Calculated properties

rhombohedral silver nitrate (R-3c, no. 167) | PBEsol | elastic modulus C13: 39.33 GPa | elastic modulus C33: 44.64 GPa | elastic modulus C44: 11.21 GPa | polycrystalline Poisson's ratio ν (Hill average): 0.401 | longitudinal wave speed cL in a polycrystal: 3.672 km s⁻¹ | transverse elastic wave velocity in the polycrystal: 1.496 km s⁻¹